First-principles data

Within r²SCAN+rVV10, delafossite CuGaO2 (No. 166) is found to have a net spin moment of 0.0 μB per atom.
Within r²SCAN+rVV10, 1T-NbTe2 (remark: the magnetic order is undecided) is found to have a net spin moment of 0.0 μB per atom.
Ir2MoO6 (P42/mnm) was studied in r2SCAN, where its net spin moment equals 0.0 μB per atom.
Within r2SCAN, CaMn3Cu2 (No. 191) is found to have a net spin moment of 0.6 μB per atom.
Nb4VN6 (No. 188) was studied in r2SCAN, where its net spin moment equals 0.1 μB per atom.
Within r2SCAN, Mn2Pd3S6 (Pmma) is found to have a net spin moment of 0.7 μB per atom.
Mg2MnWN4 (No. 2) was studied in r2SCAN (remark: the magnetic order is undecided), where its net spin moment equals 0.2 μB per atom.
Ba2SmMgN3 (C2/m) was studied in r2SCAN (remark: 4f moments left out), where its net spin moment equals 0.0 μB per atom.